Computed values

RuZn4Cd2 (space group No. 139)
functional: optB86b-vdW
density of states within about 0.2 eV of the Fermi energy: 0.418 states/eV per atom

Lu4AuCu2Ga (space group No. 166)
functional: vdW-DF
density of states within about 0.2 eV of the Fermi energy: 0.603 states/eV per atom

In2BiSb (space group No. 11), (100) in-plane biaxial strain of +0.75%
functional: MS-PBEl
remark: doubtful
density of states within about 0.2 eV of the Fermi energy: 0.328 states/eV per atom

CSi4 (space group No. 44), (001) biaxial strain, ε∥ = +4.5%, ε⊥ = 0
functional: DFT (PBEsol)
remark: doubtful: the k-mesh, or the interpolation on it, may be too coarse
density of states within about 0.2 eV of the Fermi energy: 0.047 states/eV per atom

Ga2Al2N3P (space group No. 160), (0001) in-plane biaxial strain of -1%
functional: r2SCAN meta-GGA
density of states within about 0.2 eV of the Fermi energy: 0.086 states/eV per atom
elastic strain energy: 2.959 meV per atom
average of the two in-plane principal stresses (tension taken as positive): -3.489 GPa

ReCo3 (space group P63/mmc), on the lattice of ReIr3
functional: DFT-LDA
remark: doubtful
density of states within about 0.2 eV of the Fermi energy: 1.247 states/eV per atom

V7Ir (space group No. 139)
functional: r2SCAN meta-GGA
density of states within about 0.2 eV of the Fermi energy: 0.882 states/eV per atom

Sc6CuGa2 (space group P-62m)
functional: vdW-DF-cx
remark: doubtful: the average over energy may be far from the value at the Fermi level itself, and can even change the other way
density of states within about 0.2 eV of the Fermi energy: 1.631 states/eV per atom

Ti3Mo2C2N3 (space group No. 160), 5 GPa
functional: r²SCAN+SOC
density of states within about 0.2 eV of the Fermi energy: 0.473 states/eV per atom

Ba2ScN4 (space group I4/mmm), on the lattice of Ba2ScO4
functional: DFT (PBEsol)
density of states within about 0.2 eV of the Fermi energy: 0.938 states/eV per atom

Ag3InSn2 (space group No. 191)
functional: r2SCAN meta-GGA
density of states within about 0.2 eV of the Fermi energy: 0.336 states/eV per atom
modulus of rigidity (Hill average): 15.46 GPa
E_Hill: 42.90 GPa
elastic tensor component C11: 95.80 GPa
elastic tensor component C12: 54.06 GPa
elastic tensor component C13: 47.72 GPa

Mn6BGe2 (space group P-62m), +1.5% uniaxial strain along [11-20]
functional: r2SCAN meta-GGA
density of states within about 0.2 eV of the Fermi energy: 0.477 states/eV per atom
spin polarization P close to the Fermi level: -39.98 %
largest local spin magnetic moment μ_spin: 3.387 Bohr magnetons
elastic strain energy: 1.686 meV per atom
uniaxial stress (tension positive): 2.828 GPa

Sr4PdCuZn2 (space group No. 187), in the Ba4PdCuZn2 lattice
functional: HSE03
density of states within about 0.2 eV of the Fermi energy: 0.705 states/eV per atom

TaV2MoO6 (space group R3), +0.8% biaxial strain in the (0001) plane
functional: PBEsol+U
remark: doubtful
density of states within about 0.2 eV of the Fermi energy: 0.210 states/eV per atom
spin polarization P close to the Fermi level: -89.49 %

Sr2Pd3CuBi4 (space group P-4m2), -2.4% uniaxial strain along [100]
functional: TM
density of states within about 0.2 eV of the Fermi energy: 0.461 states/eV per atom

Sc2PdCu (space group No. 123)
functional: WC
density of states within about 0.2 eV of the Fermi energy: 0.706 states/eV per atom
Fermi velocity averaged over the Fermi surface: 4.900 10⁵ m/s

La2RhCuGe4 (space group Amm2)
functional: r2SCAN meta-GGA
density of states within about 0.2 eV of the Fermi energy: 0.368 states/eV per atom

NaFeP (space group No. 129)
functional: rSCAN
density of states within about 0.2 eV of the Fermi energy: 0.365 states/eV per atom

IrTi7 (space group No. 10)
functional: vdW-DF
density of states within about 0.2 eV of the Fermi energy: 1.608 states/eV per atom

YAu2SnAl (space group No. 129)
functional: DFT (PBEsol)
remark: doubtful
density of states within about 0.2 eV of the Fermi energy: 0.292 states/eV per atom

ScCoGa5 (space group No. 123)
functional: DFT-LDA
density of states within about 0.2 eV of the Fermi energy: 0.276 states/eV per atom

Pd2Cu3In3 (space group No. 189)
functional: r2SCAN meta-GGA
density of states within about 0.2 eV of the Fermi energy: 0.204 states/eV per atom

Hf3InP (space group No. 63)
functional: r2SCAN meta-GGA
density of states within about 0.2 eV of the Fermi energy: 0.615 states/eV per atom

Pb4PBiS (space group No. 107), 1 GPa
functional: MS0
remark: doubtful
density of states within about 0.2 eV of the Fermi energy: 0.131 states/eV per atom